Calculated properties

OFR2 run on hexagonal SnCu2Sb (space group P-6m2, No. 187) finished: formation energy = -0.02 eV per atom
SOGGA run on rhombohedral CsBrF2 (space group R-3m, No. 166) (remark: without LO-TO splitting) finished: highest zone-center phonon frequency = 457 cm⁻¹
DFT (LDA) run on 3C-Ag finished: density of states within about 0.2 eV of the Fermi level = 0.270 states/eV per atom, mean Fermi velocity = 14.02 10⁵ m/s
DFT-PBEsol run on tetragonal Ga5CoU (space group P4/mmm, No. 123) (remark: without LO-TO splitting) finished: highest zone-center phonon frequency = 265 cm⁻¹
DFT-PBEsol run on rhombohedral ZnTi2N (space group R-3m, No. 166), +2.4% [1-100] uniaxial strain, lateral dimensions fixed finished: theoretical band gap = 0.00 eV
DFT-r2SCAN run on monoclinic Al15AgNi2Nb3 (space group Cm, No. 8) finished: volume = 15.8 Å³ per atom
DFT-PBEsol run on triclinic Sn3Ga2Mg2 (space group P-1, No. 2) (remark: without LO-TO splitting) finished: highest zone-center phonon frequency = 203 cm⁻¹
BLYP run on rutile-type PdF2 (space group P42/mnm) finished: theoretical band gap = 0.00 eV